GGA-PBEsol gives a neutral Sc vacancy defect in Ca₃Sc₂HfAs₆ (C2/m) (36-site supercell) a mean density of states in a window of roughly ±0.4 eV centred on E_F of 0.214 states/eV per atom.
HSE gives As substituting for Mo in MoP2 (Cmc21) (25% As) a mean density of states in a window of roughly ±0.4 eV centred on E_F of 0.211 states/eV per atom.